Calculated properties

Compound & Space group & System & Method & Remark & Effective mass of electrons [mₑ] & measured \\
\hline
α-V2O5 & Pmmn & - & r2SCAN+rVV10 & - & 2.68 & - \\
In$_{4}$Ga$_{2}$Se$_{5}$S & #8 & sheet, 2-layer & PBE+D3(BJ) & - & 0.17 & - \\
HfZr$_{2}$Si$_{3}$O$_{12}$ & #3 & - & revPBE & - & 1.58 & - \\
Bi$_{3}$AsSe$_{6}$ & #8 & - & PBE+D3(BJ) & doubtful: the gap is so narrow that the bands may be inverted & 0.32 & - \\
In2GaAl3Sb2As4 & Cm & - & DFT-LDA & - & 0.03 & - \\
zinc-blende CdS & F-43m & - & GGA-PBE & - & 0.12 & CdS (phase not stated): electron mass = 0.2 m_e (isotropic) \\
NaLiCl$_{2}$ & #123 & - & GGA-PBE & - & 0.43 & - \\
MgZnF4 & Cmmm & - & GLLB-SC & - & 0.60 & - \\
MgSiO3 & C2/m & - & GGA-PBE & - & 0.42 & - \\
Sr3ZrHfTiO9 & Amm2 & - & r²SCAN & - & 0.80 & - \\
SnO$_{2}$ & #186 & - & r2SCAN+D3(BJ) & - & 0.27 & SnO2 (P42/mnm): electron mass = 0.3 m_e (density-of-states) \\
ZrSnSSe$_{3}$ & #8 & - & PBE+D3(BJ) & - & 0.79 & - \\